{"compound": "trigonal Mn6SSe4Te", "space_group": "P3m1, no. 156", "method": "MACE-MPA-0 (machine-learned potential)", "elastic modulus C44 [GPa]": 12.93, "Hill-averaged Poisson ratio": 0.344, "isotropic aggregate V_P [km/s]": 3.819, "speed of sound (shear waves, polycrystal) [km/s]": 1.863, "Debye characteristic temperature from elastic data [K]": 207.6}
{"compound": "Hf2ZrSn2Se10", "space_group": "P-3m1", "system": "+1% biaxial strain in the (0001) plane", "method": "rev-vdW-DF2", "elastic strain energy [meV/atom]": 1.913, "average in-plane stress (tensile positive) [GPa]": 1.222}